crystal, case, functional, remark, result
interstitial oxygen in amorphous indium gallium oxide (In:Ga = 1:2), "site with a peroxide configuration at q = 0, O–Ga = 1.93 Å and O–In = 2.58 Å on one O, O–In = 2.09 and 2.22 Å on the other, E_F at the CBM, referenced to ½O2", r2SCAN, "a learned potential made the glass; not checked against measurements, and a related check on crystals missed; one site in one model", formation energy of the defect in the 0 charge state 0.63 eV; formation energy of the defect in the -2 charge state -1.10 eV
gaseous Hf(OMe)2, name: dimethoxohafnium, binary-encounter-Bethe (BEB) theory on Hartree-Fock orbitals with an ωB97M-V threshold, not checked against measurements; Hartree-Fock's electronic state may differ from DFT's, Maxwellian electron-impact ionization rate coefficient at T_e = 2 eV 1.7e-15 m³/s; Maxwellian electron-impact ionization rate coefficient at T_e = 3 eV 7.4e-15 m³/s; Maxwellian electron-impact ionization rate coefficient at T_e = 5 eV 3e-14 m³/s; Maxwellian electron-impact ionization rate coefficient at T_e = 10 eV 1.1e-13 m³/s
the gas-phase dissociation CuCl(C2H4)⁻ → Cu(C2H4)⁻ (as loosely held pieces) + Cl, -, ωB97M-V//ωB97X-D3(BJ), not checked against measurements, dissociation energy at 0 K 4.66 eV
the gas-phase dissociative ionization e⁻ + SiCl2I → SiClI⁺ + Cl + 2 e⁻, -, PBE0-D3(BJ)//ωB97X-D3(BJ), not checked against measurements, thermodynamic threshold (T = 0 K) 12.01 eV